PET-OMAD-S (machine-learned potential) gives orthorhombic KLaTi2O6 (space group Amm2) (+1% (001) biaxial strain, out-of-plane dimension fixed) an energy relative to the unstrained cell of 2.767 meV/atom and a mean in-plane stress, positive in tension of 3.637 GPa.

DFT-PBE predicts that SnSiO4 (space group P63) (-1% biaxial strain in the (0001) plane) has a lattice constant a of 5.331 Å, a lattice constant c of 9.492 Å, a density of 2.997 g/cm³, a mean distance to the nearest neighbour of 1.688 Å, a shortest distance from O to its first shell of neighbours of 1.626 Å and a longest distance from O to its first shell of neighbours of 1.649 Å.

DFT (r2SCAN) predicts that a 2D form of Al4TeSeS2 (remark: doubtful) has an electron affinity of 3.85 eV.

DFT-PBEsol predicts that rhombohedral YAlSe3 (space group R32) has a lattice constant a of 6.792 Å, a lattice constant c of 18.16 Å, a density of 4.846 g/cm³, a mean distance to the nearest neighbour of 2.625 Å, a shortest distance from Al to its first shell of neighbours of 2.587 Å and a longest distance from Al to its first shell of neighbours of 2.605 Å.

PET-MAD-S 1.6 (machine-learned potential) gives monoclinic Si4GeSn3 (space group Cm) an elastic Debye temperature of 315.7 K.

BLYP predicts that rhombohedral ZrSiC2 (space group R3m) has a mean electron effective mass of 0.51 electron masses.

DFT-PBE predicts that tetragonal Ti2Ta2Ni2B (space group I-4m2) has a volume of 14.1 Å³ per atom.

DFT-PBE gives Li2TaNbO6 (space group R3) (+3% biaxial strain in the (0001) plane) a lattice constant a of 5.408 Å, a lattice constant c of 14.38 Å, a density of 5.248 g/cm³, a mean distance to the nearest neighbour of 1.987 Å, a shortest distance from Ta to its first shell of neighbours of 1.926 Å and a longest distance from Ta to its first shell of neighbours of 2.139 Å.